Calculations on the reaction Al(C2H5)(dmap)* → Al(dmap)* + C2H5* on Al/Ni-terminated NiAl(110) (dmap: 1-dimethylamino-2-propoxide) with harmonic transition-state theory on rev-vdW-DF2 (remark: this method missed its lab check on barriers) yield a log10 of the forward rate constant in s⁻¹ at 200 °C of 1.9, a log10 of the forward rate constant in s⁻¹ at 300 °C of 3.8, a log10 of the forward rate constant in s⁻¹ at 400 °C of 5.1 and a common logarithm of the rate constant of the back reaction in s⁻¹ per site, at 300 °C and unit coverages of 9.8.
Calculations on aqueous [TiF2(H2O)4]⁺ (octahedral, doublet) with B3LYP-D4/C-PCM with no outer waters yield a bond length d(Ti-F) of 1.862 Å, a shortest titanium–water bond length of 2.124 Å and a longest Ti–O(aqua) distance of 2.192 Å.
With a collision-limit estimate on r2SCAN-D4//PBE0-D3(BJ), we obtain for the gas-phase reaction SiF3(NHMe) → SiF3 + NHMe (remark: not checked against measurements) an upper-bound log10 k(p→∞) at 200 °C, with k in s⁻¹ of -29.2, an upper-bound log10 k(p→∞) at 300 °C, with k in s⁻¹ of -20.8 and an upper-bound log10 k(p→∞) at 400 °C, with k in s⁻¹ of -15.0.
Calculations on a parallel bilayer of MoSi2N4 in AbBcBbA BcCaCcB stacking (sites lettered from the bottom, anions in capitals) with optB86b-vdW (remark: not checked against measurements; sensitive to the choice of valence shells) yield a van der Waals gap (distance between facing atomic planes) of 2.988 Å.
Calculations on ZrO2 (polar orthorhombic, No. 29) doped with Lu and Ta on 12.5% and 12.5% of the cation sites respectively (stress-free, one quasi-random Zr24Lu4Ta4O64 cell, single domain, axis 1 the long one and 3 along the polarization as counted from fluorite) with DFT-HSE06 (remark: not checked against measurements) yield an elastic stiffness C11 of 312 GPa, an elastic stiffness C22 of 386 GPa, an elastic stiffness C33 of 378 GPa, an elastic stiffness C23 of 123 GPa, an elastic stiffness C13 of 86 GPa and an elastic stiffness C12 of 118 GPa.
With ωB97M-V/SMD//B3LYP-D4, we obtain for the cleavage of the V–O bond by aqueous OH⁻ in the VO(OH)2-OVO(OH)2 cluster model of V2O5 (3 further explicit waters, etchant at 1 mol/L, hydrolysis) (remark: this method missed its lab check; the change with temperature is unreliable; the metal has fewer neighbors than in many solids, so may react far more easily than its film; the metal may hold too few waters; ωB97M-V's barriers on metals are below measured ones; forms with a further bridge, which can be much lower, were left out) a Gibbs free energy barrier at 80 °C (largest rise from the reactants or any preceding minimum) of 39.4 kJ/mol and a log10 of the reaction rate per bond in 1/s from the Eyring equation at 80 °C with 1 M etchant of 7.0.
Calculations on the reaction H2(g) + Cl* → H* + HCl(g) (exchange with a surface group; the two bonds swap partners) at a surface Si atom on Cl/Si(111) (1.15 nm² cell) with transition-state theory on HSE06-D3(BJ)//r2SCAN+rVV10 with a ωB97M-V cluster correction (remark: not checked against measurements; a higher saddle may lie on the way) yield a log10(rate/s⁻¹) per free site from the gas at 1 Torr, 400 °C of -14.5, a log10(rate/s⁻¹) per free site from the gas at 1 Torr, 600 °C of -10.2, a log10(rate/s⁻¹) per free site from the gas at 1 Torr, 800 °C of -7.5 and a log10(rate/s⁻¹) per free site from the gas at 1 Torr, 1000 °C of -5.7.
With DFT-HSE06, we obtain for interstitial O in a stack of orthorhombic Hf0.5Zr0.5O2 between W(001) electrodes (2.9 Å inside the electrode from interface 1, 7.5×10¹³ per cm²) (remark: one site in one model; not checked against measurements) a formation energy at the Fermi energy of the electrode, using the O2 molecule as the chemical potential reference of 0.04 eV.
Calculations on the reaction CF3CH=CF2(g) → CF3CCF2(g) + H(g) (parent molecule: 1,1,3,3,3-pentafluoropropene) with B2GP-PLYP-D3(BJ)//ωB97X-D3(BJ) (remark: not checked against measurements) yield a bond dissociation energy (BDE) at 0 K of 5.02 eV.
With DFT-PBEsol, we obtain for Cd-alloyed SrTiO3 perovskite with 1 Cd on the Sr sublattice per 4 formula units (stress-free, space group P1, pseudocubic axes a ≤ b ≤ c) (remark: not checked against measurements) a lattice parameter a of 3.847 Å, a length of lattice vector b of 3.862 Å, a c-axis length of 3.892 Å, a unit-cell volume per formula unit (V/Z) of 57.84 Å³ and a mean interoctahedral B–X–B bond angle of 161.0 degrees.
With transition-state theory on optB88-vdW//r2SCAN+rVV10, we obtain for tetrakis(dimethylamido)hafnium adsorbed on a full inhibitor layer of bis(dimethylamino)dimethylsilane (bound by SiMe2(NMe2)2 + H* → SiC4H12N* + C2H7N; 1.8 per nm²), less one molecule per cell, on amorphous Al2O3 with 7.2×10¹⁴ OH/cm² (1.11 nm² cell, gas at 10 Pa) (remark: not checked against measurements; crowded by its periodic images; one patch of a glass that a learned potential made; the slab has a lower form; with estimated vibrations) a log10 θ_mol,eq (fractional, non-reactive) at 250 °C of -2.9.
With ωB97M-V//r2SCAN+rVV10, we obtain for the reaction O-H* + Ru(acac)2(CO)2 → O-Ru(acac)(CO)2* + Hacac (Ru(acac)2(CO)2 = bis(acetylacetonato)dicarbonylruthenium) at a full inhibitor layer of bis(dimethylamino)dimethylsilane (bound by SiMe2(NMe2)2 + H* → SiC4H12N* + C2H7N; 2.1 per nm²) on amorphous SiO2 with 4.1×10¹⁴ OH/cm² (1.45 nm² cell) (remark: not checked against measurements; one patch of a glass that a learned potential made; the slab has a lower form) a reaction energy from the separated reactants to the adsorbed products of 0.09 eV and a ΔE, separated reactants → separated products of 1.45 eV.